Computed values

MnPt2Se6, P substituting for Se (next to 1 Mn and 2 Pt) in a sheet, 1 in 18 by r²SCAN → net magnetic moment of the simulation cell (spin only) 10 μB, largest local magnetic moment (spin contribution) 3.385 μB
Pt3Ba2, (110) thin film, ≈7 Å thick, Pt → Pd substitution at the outermost Pt sites by GGA-PBEsol → N(E) within ~0.2 eV of EF 0.465 states/eV per atom
orthorhombic NbTiO4 (space group Pmma), point defect V_Nb^{0}, 24-site supercell by GGA-PBEsol → N(E) within ~0.4 eV of EF 0.183 states/eV per atom, spin polarization near the Fermi level -72.00 %, net magnetic moment of the simulation cell (spin only) 1 μB, largest local magnetic moment (spin contribution) 0.322 μB
orthorhombic AlCu3Ca4 (space group Pmm2), point defect V_Ca^{0} (next to 7 Cu), 32-site supercell by GGA-PBEsol → N(E) within ~0.4 eV of EF 0.647 states/eV per atom
rhombohedral TlAgLi2Cl6 (space group R3) by r2SCAN+rVV10 → theoretical largest energy gap near the Fermi level 3.114 eV, theoretical electronic gap between occupied and empty levels 1.375 eV
SrAs2O6 (space group P63/mcm), (10-11) surface, 3.9 Å film by HSE06 → theoretical min. direct gap 5.421 eV
orthorhombic MoCrAs2 (space group Pmc2_1), (110) surface, 14.5 Å slab by GGA-PBEsol (remark: doubtful) → average distance from each atom to its closest neighbor 2.423 Å, slab thickness between the outermost nuclei 13.68 Å, min. internuclear distance 2.364 Å
tetragonal Ag2MgBa2 (space group P4/mbm) by mBEEF → N(E) within ~0.4 eV of EF 0.697 states/eV per atom
Sr2PdCuAs4, (110) film, about 8 Å thick (on the ordered crystal's own axes), with Ni for the outermost Pd by r²SCAN → work function 3.72 eV
monoclinic CdCu2SiSSe3 (space group Cm), (010) surface, 8.0 Å slab by PET-OMAD-S (machine-learned potential) → surface energy σ 0.52 J/m^2
triclinic Au7Sb3 (space group P-1), point defect V_Sb^{0} (8-fold site), Au-rich case, periodic cell with 30 atoms by HSE06 (remark: doubtful: it includes the strain energy of another functional's geometry) → defect formation enthalpy ΔHf 0.81 eV
CaPdIn2, (001) film, about 8 Å thick by HSE06 → theoretical VBM–CBM gap 0.00 eV